crystal & space group & system & functional & remark & result & experiment \\
\hline
Nb4GaC2 & R-3m & - & HSE06 & doubtful: it includes the strain energy of another functional's geometry & heat of formation -0.63 eV per atom & - \\
Pb3SnTeSSe2 & C2/m & - & SOGGA & doubtful: it includes the strain energy of another functional's geometry & heat of formation -0.42 eV per atom & - \\
FePt3 & I4/mmm & -0.75% biaxial strain parallel to (001) & LDA & - & DOS within ~0.2 eV of E_F 1.180 states/eV per atom; average Fermi velocity 2.856 10⁵ m/s; spin polarization near E_F -11.04 %; max. atomic spin moment m_s 2.972 μ_B; spin-orbit-induced magnetic anisotropy energy (positive for an easy axis) -0.216 meV/atom; magnetocrystalline anisotropy energy density (positive for an easy axis) -2.491 MJ/m³ & FePt3 (chemically disordered, Fm-3m): magnetic anisotropy constant 0.006 MJ/m³ (film, uniaxial Ku, disordered by ion irradiation); unstrained FePt3 (phase not stated): ordered moment 3.3 μB (for Fe) \\
FePd2Rh & I-4m2 & - & r2SCAN & - & calculated energy gap 0.00 eV & - \\